Simulation summary

crystal  symmetry  case  theory  remark  result
HfC  Fm-3m  under [110] uniaxial tensile stress  r²SCAN  -  ε_trans along [001] at ε_axial = +15% -2.6 %
NbN  Fm-3m  uniaxial tension along [100] superimposed on a constant hydrostatic tensile stress of 2 GPa, other stress components relaxed, stress and strain relative to the hydrostatic state  r²SCAN  in r2SCAN the structure is unstable, or nearly so, even before it's strained  transverse strain perpendicular to the loading direction and to [010] at 15% tensile strain -2.5 %
CdTe  F-43m  under [221] uniaxial tensile stress  r²SCAN  -  ε_trans along [1-10] at ε_axial = +15% 0.2 %; ε_trans along [1-10] at ε_axial = +17.5% 0.5 %; ε_trans along [1-10] at ε_axial = +20% 0.8 %; ε_trans along [1-10] at ε_axial = +22.5% 1.1 %; ε_trans along [1-10] at ε_axial = +25% 0.8 %
AlV2C  P63/mmc  MAX-phase structure under uniaxial tensile stress along [2-1-10], lateral and shear stresses relaxed to zero  r²SCAN  run without spin, though a magnetic state lies lower at the highest stress  ε_trans along [0001] at ε_axial = +15% -4.2 %; ε_trans along [0001] at ε_axial = +17.5% -5.1 %